Simulation summary

HSE06 gives a substitutional sulfur impurity at the carbon site adjacent to a nitrogen interstitial in 4H-silicon carbide (lowest formation energy configuration for each q) (remark: it may have changed its form; not checked against measurements) a strain-induced shift in formation energy under -2% in-plane biaxial strain on (001), q = +1, E<sub>F</sub> = E<sub>VBM</sub> of 1355 meV.